At the DFT (r2SCAN) level, trigonal CMo2 (space group P-31m) shows a thermal pressure at 300 K (a) of 4.9 MPa/K, a thermal pressure at 300 K (b) of 4.9 MPa/K and a thermal pressure at 300 K (c) of 5.4 MPa/K.
At the r2SCAN+rVV10 level, rhombohedral MoS2 shows a thermal pressure at 300 K (a) of 1.9 MPa/K, a thermal pressure at 300 K (b) of 1.9 MPa/K and a thermal pressure at 300 K (c) of 0.60 MPa/K.
At the DFT (r2SCAN) level, α-AgGaO2 shows a thermal pressure at 300 K (a) of 3.8 MPa/K, a thermal pressure at 300 K (b) of 3.8 MPa/K and a thermal pressure at 300 K (c) of 3.3 MPa/K.
According to DFT (r2SCAN), hexagonal AsCuSr (space group P63/mmc) has a thermal pressure at 300 K (a) of 3.0 MPa/K, a thermal pressure at 300 K (b) of 3.0 MPa/K and a thermal pressure at 300 K (c) of 2.4 MPa/K.
At the r2SCAN+U level, hexagonal OTi (space group P-62m) shows a thermal pressure at 300 K (a) of 4.5 MPa/K, a thermal pressure at 300 K (b) of 4.5 MPa/K and a thermal pressure at 300 K (c) of 5.6 MPa/K.
At the DFT (r2SCAN) level, hexagonal B2LaRu3 (space group P6/mmm) shows a thermal pressure at 300 K (a) of 6.2 MPa/K, a thermal pressure at 300 K (b) of 6.2 MPa/K and a thermal pressure at 300 K (c) of 5.4 MPa/K.
At the DFT (r2SCAN) level, orthorhombic HfMoSi (space group Pnma) shows a thermal pressure at 300 K (a) of 3.7 MPa/K, a thermal pressure at 300 K (b) of 3.5 MPa/K and a thermal pressure at 300 K (c) of 3.5 MPa/K.
According to DFT (r2SCAN), gamma-B has a thermal pressure at 300 K (a) of 2.3 MPa/K, a thermal pressure at 300 K (b) of 2.5 MPa/K and a thermal pressure at 300 K (c) of 3.8 MPa/K.
According to DFT (r2SCAN), tetragonal Ag2AlBS4 (space group I-4) has a thermal pressure at 300 K (a) of 2.3 MPa/K, a thermal pressure at 300 K (b) of 2.3 MPa/K and a thermal pressure at 300 K (c) of 1.3 MPa/K.
According to DFT (r2SCAN), ScNiGa2 (space group Cmcm) has a thermal pressure at 300 K (a) of 4.8 MPa/K, a thermal pressure at 300 K (b) of 4.0 MPa/K and a thermal pressure at 300 K (c) of 4.3 MPa/K.
At the r2SCAN+rVV10 level, wurtzite MgSe shows a thermal pressure at 300 K (a) of 0.86 MPa/K, a thermal pressure at 300 K (b) of 0.86 MPa/K and a thermal pressure at 300 K (c) of 0.69 MPa/K.
According to r2SCAN+U, tetragonal O9SrV4 (space group P4/n) has a thermal pressure at 300 K (a) of 1.6 MPa/K, a thermal pressure at 300 K (b) of 1.6 MPa/K and a thermal pressure at 300 K (c) of 1.3 MPa/K.